layered La-doped Pca2₁ ZrO₂, La on 12.5% of cation sites filling adjacent cation planes ⊥ b in turn, with compensating vacancies on 3.12% of O sites, relaxed lattice, Zr₂₈La₄O₆₂ simulation cell / r2SCAN+rVV10 (remark: not checked against measurements) / computed energy band gap (counting any defect levels): 3.88 eV
Be-substituted rocksalt MgO (3 Be_Mg per 16-f.u. cell), single SQS, zero stress, space group P1 / r2SCAN+rVV10 (remark: not checked against measurements) / computed energy band gap: 5.29 eV
BaTiO₃ (perovskite, 8 f.u. cell, 6 Sn in place of Ti), one SQS realization, zero-stress geometry, s.g. P4mm / HSE06 on r2SCAN+rVV10 geometries (remark: not checked against measurements) / computed energy band gap: 3.57 eV
Pbcn-phase HfO₂ with Nd substituting 6.25% of the cations, compensated by O vacancies at 1.56% of O sites, zero external stress, random alloy modelled by one Hf₃₀Nd₂O₆₃ SQS / r2SCAN+rVV10 (remark: not checked against measurements; 4f levels left out) / computed energy band gap (counting any defect levels): 3.83 eV
antipolar orthorhombic (Pbca) Hf₀.₅Zr₀.₅O₂ doped with 6.25 cat.% Dy, charge-compensated by oxygen vacancies on 1.56% of the O sites, zero external stress, random alloy modelled by one Hf₁₅Zr₁₅Dy₂O₆₃ SQS / HSE06 on r2SCAN+rVV10 geometries (remark: not checked against measurements; 4f levels left out) / computed energy band gap (counting any defect levels): 5.02 eV
wurtzite AlN with Ca on 8.33% of the cation sites and Si on 8.33% of the cation sites, (0001) film at -2% biaxial strain, one quasi-random Al40Ca4Si4N48 cell / HSE06 on r2SCAN+rVV10 geometries (remark: this method missed its lab check) / computed energy band gap (counting any defect levels): 4.54 eV
ZrO₂:Cd (Pca2₁, 3.12% cation-site substitution, 1.56% of O sites vacant for charge balance), zero external stress, one special quasi-random Zr₃₁CdO₆₃ cell, domain-wall-free switching with interchange of the spacer and polar layers / HSE06 on r2SCAN+rVV10 geometries / computed energy band gap (at the transition state): 4.98 eV
α-PbO2-type TiO2 with 4 Mg for Ti and 8 Ta for Ti in 12 formula units, lowest arrangement found, stress-free, space group P-1 / HSE06 on r2SCAN+rVV10 geometries (remark: not checked against measurements; the α-PbO2-type cell's phonons weren't tested) / computed energy band gap: 4.95 eV
tetragonal (P42/nmc) HfO2 with Sc on 6.25% of the cation sites and compensating vacancies on 1.56% of the O sites, clamped to the polar phase's (111) plane at -1% biaxial strain, in its own lowest orientation, one quasi-random Hf30Sc2O63 cell / HSE06 on r2SCAN+rVV10 geometries (remark: not checked against measurements; the tetragonal cell is distorted, and is tetragonal only on average) / computed energy band gap (counting any defect levels): 5.86 eV
P42/nmc-phase HfO₂ whose cation sites are 3.12% Ca and whose O sites are 1.56% vacant, the vacancies compensating the dopant, epitaxial constraint: polar phase (111), biaxial strain +3%, orientation of lowest energy for this phase, 1 SQS, Hf₃₁CaO₆₃ / HSE06 on r2SCAN+rVV10 geometries (remark: not checked against measurements; the tetragonal cell is distorted, and is tetragonal only on average) / computed energy band gap (counting any defect levels): 5.63 eV
tetragonal ZrO₂ (P42/nmc) whose cation sites are 12.5% La and 6.25% Ge and whose O sites are 3.12% vacant for charge compensation, zero external stress, random alloy modelled by one Zr₂₆La₄Ge₂O₆₂ SQS / PBEsol (remark: not checked against measurements; the tetragonal cell is distorted, and is tetragonal only on average) / computed energy band gap (counting any defect levels): 3.74 eV
rutile TiO2 with 1 La for Ti and 1 Cl for O in 8 formula units, lowest arrangement found, stress-free, space group Imm2 / DD-PBE0 on r2SCAN+rVV10 geometries (remark: not checked against measurements) / computed energy band gap: 3.97 eV
wurtzite AlN with Mg on 8.33% of the cation sites and Ta on 4.17% of the cation sites, stress-free, one quasi-random Al42Mg4Ta2N48 cell, lowest unconstrained path found for polarization reversal in 48 formula units / HSE06 on r2SCAN+rVV10 geometries / computed energy band gap (at the transition state): 3.63 eV
TiO₂ (rutile), (100) film coherently strained to MoO₂, space group C2 / HSE06 on r2SCAN+rVV10 geometries (remark: not checked against measurements) / computed energy band gap: 3.65 eV
(In, F) co-doped rutile TiO₂ with 2 In replacing Ti and 2 F replacing O in 8 formula units, lowest arrangement found, stress-free, space group Amm2 / DD-PBE0 on r2SCAN+rVV10 geometries (remark: not checked against measurements) / computed energy band gap: 3.75 eV
trilayer with WSe₂ outer layers, a MoSe₂ middle layer and an AbA CaC AbA arrangement, bottom-up stacking notation, uppercase anions, strained into a commensurate 1×1 cell / HSE06 on r2SCAN+rVV10 geometries (remark: not checked against measurements) / computed energy band gap: 1.59 eV
polar orthorhombic (Pca21) ZrO2 with Al on 9.38% of the cation sites and V on 9.38% of the cation sites, stress-free, one quasi-random Zr26Al3V3O64 cell / PBEsol (remark: not checked against measurements; the polar phase is strongly distorted) / computed energy band gap (counting any defect levels): 1.91 eV
ZrO₂:Nd (Pca2₁, 12.5% cation-site substitution, 3.12% of O sites vacant for charge balance), zero external stress, random alloy modelled by one Zr₂₈Nd₄O₆₂ SQS / HSE06 (remark: not checked against measurements; the polar phase is strongly distorted; 4f levels left out) / computed energy band gap (counting any defect levels): 5.30 eV
wurtzite AlN alloyed with Y at 16.7% of the cation sites, (0001)-oriented film at +2% biaxial strain, single Al₄₀Y₈N₄₈ special quasirandom structure, lowest unconstrained polarization-switching path found for 48 formula units / HSE06 on r2SCAN+rVV10 geometries / computed energy band gap (at the transition state): 4.10 eV
Ti-substituted Pca2₁ Hf₀.₅Zr₀.₅O₂, 6.25% of cation sites, (111) layer under equibiaxial strain of -2%, one Hf₁₅Zr₁₅Ti₂O₆₄ special quasi-random cell, domain-wall-free switching with interchange of spacer and polar sublayers / HSE06 on r2SCAN+rVV10 geometries / computed energy band gap (at the transition state): 4.75 eV
a bilayer of H-WSTe (S-W-Te from the bottom) on WSe2 in AbA BaB stacking, sites lettered from the bottom, anions in capitals, strained to a common lattice / HSE06 on r2SCAN+rVV10 geometries (remark: not checked against measurements) / computed energy band gap: 1.08 eV
Mg-Zr co-doped wurtzite GaN with 12.5% Mg and 12.5% Zr on the cation sites, cell relaxed to zero stress, single Ga₃₆Mg₆Zr₆N₄₈ SQS, lowest-energy polarization inversion path found with no imposed uniformity, 48 f.u. / HSE06 on r2SCAN+rVV10 geometries / computed energy band gap (at the transition state): 2.71 eV
antipolar orthorhombic (Pbca) Hf₀.₅Zr₀.₅O₂ doped with 18.8 cat.% Sm, charge-compensated by oxygen vacancies on 4.69% of the O sites, zero external stress, random alloy modelled by one Hf₁₃Zr₁₃Sm₆O₆₁ SQS / HSE06 on r2SCAN+rVV10 geometries (remark: not checked against measurements; the antipolar phase is strongly distorted; 4f levels left out) / computed energy band gap (counting any defect levels): 5.32 eV
Hf₀.₂₅Zr₀.₇₅O₂:Ba (Pca2₁, 6.25% cation-site substitution, 3.12% of O sites vacant for charge balance), zero external stress, random alloy modelled by one Zr₂₃Hf₇Ba₂O₆₂ SQS / HSE06 (remark: not checked against measurements) / computed energy band gap (counting any defect levels): 5.30 eV